Compound & Symmetry & Case & Theory & Remark & Result \\
\hline
SnGeSe$_2$ & #26 & - & rev-vdW-DF2 & - & hole eff. mass (directional harmonic avg.) 0.348 m₀ \\
Fe2CoPd & P4/mmm & - & PBE & - & DOS near E$_F$ (about ±0.2 eV) 0.692 states/eV per atom; average v$_F$ 3.342 10⁵ m/s; near-E$_F$ spin polarization -56.17 %; maximum spin magnetic moment on a single atom 2.875 μB \\
InHgPt & #156 & P3m1-ordered, unlike-pair fraction 33% & LDA & doubtful: it includes the strain energy of another functional's geometry & relative energy vs. the P3m1 ordering with 67% heteroatomic pairs -6.034 meV atom⁻¹ \\
Co$_4$GeSi$_3$ & #146 & - & GFN1-xTB (tight binding) & - & atomic volume 11.6 Å3/atom \\
SnKAsCl$_2$ & #187 & - & PET-OMat-S (machine-learned potential) & without LO-TO splitting & highest optical phonon frequency at Γ 211 cm^-1 \\
AuGaO3 & C2/c & - & SevenNet-0 (machine-learned potential) & without LO-TO splitting & highest optical phonon frequency at Γ 593 cm^-1 \\
ReMoS2Te2 & P3m1 & +1.6% biaxial strain in the (0001) plane & PBE+D3(BJ) & - & cell length a 3.328 angstrom; unit cell dimension c 12.70 angstrom; ρ$_{calc}$ 8.200 g/cm³; average nearest-neighbor distance 2.509 angstrom; d$_{min}$(S–first shell) 2.370 angstrom; longest S–neighbour distance in the first coordination sphere 2.421 angstrom \\
V$_4$Pb$_2$O$_9$F$_2$ & #12 & - & r2SCAN & - & maximum spin magnetic moment on a single atom 0.990 μB \\
Ta$_5$N$_6$ & #193 & (10-10) in-plane biaxial strain of +4.5% & PBEsol & - & DOS near E$_F$ (about ±0.4 eV) 0.291 states/eV per atom; strain energy 79.04 meV atom⁻¹; ⟨σ$_∥$⟩ (tension positive) 24.59 GPa \\
cubic perovskite caesium cadmium fluoride & - & under biaxial strain of -1.6% in the (001) plane & PBE & doubtful & hole eff. mass (directional harmonic avg.) 1.028 m₀ \\
Ge$_5$Si$_7$ & #156 & - & optB88-vdW & - & calculated band gap 0.56 eV \\
wurtzite CdO & P63mc & +1% biaxial strain in the (11-20) plane & PET-OMat-S (machine-learned potential) & - & strain energy 1.054 meV atom⁻¹; ⟨σ$_∥$⟩ (tension positive) 1.016 GPa \\